DFT results

According to PBEsol, the neutral oxygen vacancy (site 1 of 3) in ordered Zr₀.₂₅Ti₀.₇₅O₂ in C222 (36-atom cell, from the pure elements) has a defect formation energy of 5.38 eV.

According to SevenNet-0 (machine-learned potential), a neutral tin-on-germanium antisite defect in ordered Sn₀.₂₅Si₀.₂₅Ge₀.₅ in P-4m2 (32-atom cell, from the pure elements) has a defect formation energy of 0.34 eV.

According to PET-OMAD-S (machine-learned potential), a neutral aluminum-on-copper antisite defect (next to 7 Al and 4 Cu) in AgCu₄Al₅ in Cm (30-atom cell, from the pure elements) has a defect formation energy of 1.02 eV.

At the revPBE level, the neutral sulfur vacancy in CoSbS in P2₁3 (24-atom cell, from the pure elements) (remark: doubtful: it includes the strain energy of another functional's geometry) shows a defect formation energy of 2.68 eV.

At the LDA level, a neutral aluminum-on-cobalt antisite defect in CoAl₂ in P-3m1 (27-atom cell, Al-rich) (remark: doubtful: it includes the strain energy of another functional's geometry) shows a defect formation energy of -0.45 eV.

According to LDA, the neutral aluminum vacancy (site 4 of 4) in Co₃Al₈ in C2/m (33-atom cell, Co-rich) has a defect formation energy of -0.40 eV.

At the MACE-MPA-0 (machine-learned potential) level, the neutral silicon vacancy (site 3 of 5) in ordered Sn₀.₁₂₅Si₀.₈₇₅ in Pmm2 (32-atom cell, Si-rich) shows a defect formation energy of 2.61 eV.

According to LDA, the neutral germanium vacancy in TiGeO₄ in Cmmm (24-atom cell, from the pure elements) (remark: doubtful: it includes the strain energy of another functional's geometry) has a defect formation energy of 10.76 eV.

According to PBE, the neutral barium vacancy in matlockite-type BaFCl in P4/nmm (24-atom cell, from the pure elements) (remark: doubtful: it includes the strain energy of another functional's geometry) has a defect formation energy of 11.19 eV.

According to vdW-DF-C09, the neutral niobium vacancy in TaNbO₅ in Pm (28-atom cell, from the pure elements) has a defect formation energy of 15.03 eV.

At the r2SCAN level, a neutral tin-on-titanium antisite defect in Heusler TiFe₂Sn in Fm-3m (32-atom cell, from the pure elements) shows a defect formation energy of 2.83 eV.

At the PBEsol level, a neutral Co vacancy in B2 CoAl in Pm-3m (32-atom cell, Al-rich) shows a defect formation energy of 0.14 eV.

According to r2SCAN, the neutral lanthanum vacancy (next to 1 N and 3 O) in La₃Al₃N₂O₆ in Cm (28-atom cell, from the pure elements) (remark: doubtful: it includes the strain energy of another functional's geometry) has a defect formation energy of 10.34 eV.

At the PBEsol level, a neutral Cu vacancy in MgCu2 in Fd-3m (24-atom cell, Cu-rich) shows a defect formation energy of 1.25 eV.

At the PBEsol level, the neutral titanium vacancy in ordered Zr₀.₅Ti₀.₅N in P-6m2 (36-atom cell, from the pure elements) shows a defect formation energy of 5.11 eV.

At the PET-OMat-S (machine-learned potential) level, a neutral Zr-on-Cu antisite in ZrAgCu4 in F-43m (24-atom cell, from the pure elements) shows a defect formation energy of 1.61 eV.